Simulation summary

Calculations on Bi2Se (P-3m1) (+2% biaxial strain parallel to (10-10)) with PW91 yield a calculated band gap of 0.00 eV.